Computed values

* NiPdSn8 (space group C222): r2SCAN meta-GGA formation energy -0.1 eV/atom
* Zr5TaRu8Ga2 (space group P2/m): r2SCAN meta-GGA formation energy -0.7 eV/atom
* CuAl2AsSe2 (space group I-4m2): rev-vdW-DF2 (remark: doubtful: it includes the strain energy of another functional's geometry) formation energy -0.6 eV/atom
* Ti5VRh6 (space group Immm): vdW-DF3-opt1 (remark: doubtful: it includes the strain energy of another functional's geometry) formation energy -0.7 eV/atom
* Au5Ag4In2 (space group Pbam): r2SCAN meta-GGA formation energy -0.1 eV/atom
* Nb2O3 (niobium(III) oxide) (space group C2/c): DFT (PBEsol) formation energy -2.4 eV/atom
* Bi4Sb2Se4S2Te3 (space group P-1): rev-vdW-DF2 formation energy -0.3 eV/atom
* TiMoSe4 (space group C2/m): MS1 (remark: doubtful: it includes the strain energy of another functional's geometry) formation energy -0.8 eV/atom
* gasparite-(La) (lanthanum arsenate): BEEF-vdW (remark: doubtful: it includes the strain energy of another functional's geometry) formation energy -2.4 eV/atom [observed: formation enthalpy -1556.9 kJ/mol (298 K)]
* ScPt2Zn2Ga2 (space group R-3m): r2SCAN meta-GGA formation energy -0.7 eV/atom
* Pt5Cu3 (space group R-3m): vdW-DF2 (remark: doubtful: it includes the strain energy of another functional's geometry) formation energy 0.0 eV/atom
* LiAl2Pt3Pd6 (space group C2/m): DFT (PBEsol) formation energy -0.5 eV/atom